- UAgSb2 in P4/nmm: PBEsol+SOC D(E) averaged from about 0.2 eV below to about 0.2 eV above EF 1.574 states/eV per atom, largest atomic spin magnetic moment 1.898 Bohr magnetons, largest orbital moment magnitude on any atom 2.733 Bohr magnetons
- NbGaF3 in Pm-3m: HSE06 hybrid DFT D(E) averaged from about 0.2 eV below to about 0.2 eV above EF 1.041 states/eV per atom
- Pb2Ti2O5 in Pmmm: DFT (PBEsol) D(E) averaged from about 0.2 eV below to about 0.2 eV above EF 0.304 states/eV per atom
- Nb7Cr in I4/mmm: DFT-LDA D(E) averaged from about 0.2 eV below to about 0.2 eV above EF 1.269 states/eV per atom
- In3Ag2Co2Sb3 in P3m1: DFT (PBEsol) D(E) averaged from about 0.2 eV below to about 0.2 eV above EF 0.539 states/eV per atom, polycrystalline shear modulus in the Voigt-Reuss-Hill approximation 25.63 GPa, VRH Young's modulus 69.62 GPa, C11 117.1 GPa, C12 78.07 GPa, C13 63.73 GPa
- rocksalt scandium phosphide: WC D(E) averaged from about 0.2 eV below to about 0.2 eV above EF 0.132 states/eV per atom
- WNi2 in Cmcm, +1% equibiaxial strain in (001): r2SCAN meta-GGA D(E) averaged from about 0.2 eV below to about 0.2 eV above EF 0.709 states/eV per atom, strain energy per atom 3.755 meV/atom, average in-plane stress (tensile positive) 5.156 GPa
- molybdenum, -1.5% equibiaxial strain in (111): DFT (PBEsol) D(E) averaged from about 0.2 eV below to about 0.2 eV above EF 0.611 states/eV per atom, ⟨vF⟩ 8.142 10⁵ m/s, strain energy per atom 9.686 meV/atom, average in-plane stress (tensile positive) -6.233 GPa
- B2 RuGa in Pm-3m, -1.5% biaxial strain in the (001) plane: GW (G0W0@PBEsol) D(E) averaged from about 0.2 eV below to about 0.2 eV above EF 0.830 states/eV per atom, ⟨vF⟩ 5.290 10⁵ m/s
- Mo4Al3 in Fmmm: HSE06 hybrid DFT D(E) averaged from about 0.2 eV below to about 0.2 eV above EF 0.436 states/eV per atom
- GeSi7 in R-3m, +2.4% biaxial strain in the (0001) plane: vdW-DF3-opt2 D(E) averaged from about 0.2 eV below to about 0.2 eV above EF 0.470 states/eV per atom, strain energy per atom 11.31 meV/atom, average in-plane stress (tensile positive) 3.228 GPa
- rutile NbO2 in P42/mnm: EV93 D(E) averaged from about 0.2 eV below to about 0.2 eV above EF 0.499 states/eV per atom
- CoPd4Zn in P4/mmm: HISS D(E) averaged from about 0.2 eV below to about 0.2 eV above EF 0.244 states/eV per atom, spin polarization near EF -21.81 %, largest atomic spin magnetic moment 2.543 Bohr magnetons
- Co7Pd in P-6m2, +1% equibiaxial strain in (10-10): DFT (PBEsol) D(E) averaged from about 0.2 eV below to about 0.2 eV above EF 0.859 states/eV per atom, spin polarization near EF -63.25 %, largest atomic spin magnetic moment 1.722 Bohr magnetons, strain energy per atom 2.744 meV/atom, average in-plane stress (tensile positive) 4.064 GPa
- Mo2Ga2C in P63/mmc, uniaxially strained by +1.6% along [0001], zero transverse strain: r2SCAN meta-GGA D(E) averaged from about 0.2 eV below to about 0.2 eV above EF 0.388 states/eV per atom, strain energy per atom 4.306 meV/atom, applied uniaxial stress (σ > 0 for tension) 5.654 GPa
- Ti2FeIr2PdZn2 in P-4m2: TM (remark: doubtful: the cell isn't fully relaxed) D(E) averaged from about 0.2 eV below to about 0.2 eV above EF 0.188 states/eV per atom